Computed values

We ran DFT (r2SCAN) on Tl replacing In (Tl_In) in tetragonal In4 Pd1 Zn1 [P4/mmm, No. 123] (1 in 16) and found that its density of states within about 0.4 eV of the Fermi level is 0.320 states/eV per atom.
When La2Pd4ZnAl3 [C222] is calculated with vdW-DF3-opt1, the density of states within about 0.4 eV of the Fermi level is 0.678 states/eV per atom.
When Si replacing Tl (Si_Tl) (site 2 of 2) in rhombohedral Co1 Ge1 O6 Tl2 [R3, No. 146] (1 in 8) is calculated with hybrid DFT (HSE06), the density of states within about 0.4 eV of the Fermi level is 0.042 states/eV per atom, the spin polarisation near the Fermi level is -5.02 %, the net spin moment of the cell is 11.94 μB and the largest spin moment on one atom is 2.680 μB.
When In replacing Zn (In_Zn) (8-fold site) in rhombohedral Ca4 Sn1 Zn3 [R3̄m, No. 166] (1 in 12) is calculated with r²SCAN+SOC, the density of states within about 0.4 eV of the Fermi level is 0.522 states/eV per atom.
When Zr replacing Sc (Zr_Sc) in tetragonal As4 Ca2 Pd3 Sc1 [P4̄m2, No. 115] (1 in 4) is calculated with DFT (r2SCAN), the density of states within about 0.4 eV of the Fermi level is 0.345 states/eV per atom.
We ran r²SCAN+rVV10 on HfRhNi2 [P4/mmm] and found that its density of states within about 0.4 eV of the Fermi level is 0.536 states/eV per atom, its spin polarisation near the Fermi level is -47.55 % and its largest spin moment on one atom is 0.340 μB.
When Sn replacing Bi (Sn_Bi) in tetragonal Bi2 Fe1 O6 [P4₂/mnm, No. 136] (1 in 8) is calculated with DFT (PBEsol), the density of states within about 0.4 eV of the Fermi level is 0.380 states/eV per atom, the spin polarisation near the Fermi level is -17.26 %, the net spin moment of the cell is 7.94 μB and the largest spin moment on one atom is 1.874 μB.
When Pt replacing Ir (Pt_Ir) in monoclinic Ir1 Mg1 P1 [P2₁/c, No. 14] (25% Pt) is calculated with hybrid DFT (HSE06), the density of states within about 0.4 eV of the Fermi level is 0.185 states/eV per atom.
We ran hybrid DFT (HSE06) on Zr substituting for Sc (5-fold site) in Sc5Te3 [P63/mcm] (1 in 20) and found that its density of states within about 0.4 eV of the Fermi level is 0.639 states/eV per atom.
We ran vdW-DF on Zr2InAl [P4/mmm] (remark: doubtful: the average over energy may be far from the value at the Fermi level itself, and can even change the other way) and found that its density of states within about 0.4 eV of the Fermi level is 0.676 states/eV per atom.
When tetragonal Co1 Si1 Ti1 [P4/nmm, No. 129] is calculated with HSEsol, the density of states within about 0.4 eV of the Fermi level is 0.478 states/eV per atom.
We ran hybrid DFT (HSE06) on L12 Pd₃Fe and found that its density of states within about 0.4 eV of the Fermi level is 0.358 states/eV per atom, its spin polarisation near the Fermi level is -36.39 % and its largest spin moment on one atom is 3.822 μB. Experimentally, it has an ordered moment of 2.7 μB (Cu3Au type, for Fe).
When Au4In3Sn2Sb [P3m1] is calculated with LAK, the density of states within about 0.4 eV of the Fermi level is 0.348 states/eV per atom.
We ran SG4 on monoclinic Au2 Cu7 Ti1 [C2/m, No. 12] and found that its density of states within about 0.4 eV of the Fermi level is 0.467 states/eV per atom.
When a neutral Rh-on-Ga antisite (Rh_Ga) (site 3 of 3) in tetragonal Cu1 Ga4 Rh3 Sr2 [P4̄m2, No. 115] (30-atom cell) is calculated with vdW-DF3-opt1, the density of states within about 0.4 eV of the Fermi level is 0.555 states/eV per atom.
When a neutral Ir vacancy (V_Ir) (10-fold site) in monoclinic Ga1 Ir4 Y4 [C2/m, No. 12] (27-atom cell) is calculated with BEEF-vdW, the density of states within about 0.4 eV of the Fermi level is 0.605 states/eV per atom.